DFT results

Compound	Case	Method	Remark	Total energy difference with respect to the Pca2_1 ferroelectric film [meV per formula unit]
antipolar orthorhombic (Pbca) HfO2 with Y on 6.25% of the cation sites and compensating vacancies on 1.56% of the O sites	clamped to the polar phase's (111) plane at +3% biaxial strain, in its own lowest orientation, one quasi-random Hf30Y2O63 cell	LDA	not checked against measurements	-3.8